Calculated properties

## rock salt MgO, substitutional Ag on the Mg site (Ag_Mg), charge 0, spin 1/2, about D4h symmetry, nucleus: Mg with 6 O at 2.09 to 2.13 Å, 2.99 Å from the atom with the most spin, mean of 8 alike
DD-PBE0 on HSE06 geometries results
remark: the isotropic part lacks core polarization
isotropic hyperfine constant a(²⁵Mg): 0.61 MHz
²⁵Mg axial hyperfine parameter b (A∥ = a + 2b): -0.10 MHz